Compound & Symmetry & System & Theory & Remark & Result \\
\hline
Ba2MgB2S6 & C2/m & (100) surface, 14.9 Å film & HISS+SOC & - & computed band gap 3.03 eV \\
Sr2MnO3F & P4/nmm & (100) surface, 7.6 Å film & r²SCAN & not the ground state & surface energy 0.75 J/m² \\
(110) monoclinic Ta$_{2}$S$_{3}$ surface & P2$_{1}$/m & 5.7 Å film & HSE03 & - & computed band gap 0.20 eV \\
tetragonal LaSc$_{5}$Zn$_{4}$ & P4/mmm & - & MACE-MPA-0 (machine-learned potential) & - & bulk modulus 47 GPa \\